DFT results

a rutile TiO2 supercell (16 formula units) with 1 Sc and 1 V substituting for Ti atoms (lowest arrangement found, stress-free, space group Cm) was studied in r²SCAN+rVV10 (remark: not checked against measurements), where its effective co-ordination number of vanadium equals 4.8, its max. V displacement from ideal site equals 0.20 Å, its mean bond distance around Sc equals 2.070 Å, its shortest Sc bond length equals 2.039 Å, its effective co-ordination number of scandium equals 6 and its max. Sc displacement from ideal site equals 0.04 Å. monoclinic Hf0.5Zr0.5O2 (P21/c) alloyed with Y and V at 9.38% and 9.38% of the metal sites, respectively (stress-free, one quasi-random Hf13Zr13Y3V3O64 cell) was studied in r²SCAN+rVV10, where its ECN(V) equals 4.4, its mean bond length around V equals 1.819 Å, its ECN(O) equals 3.1 and its mean bond length around O equals 2.083 Å.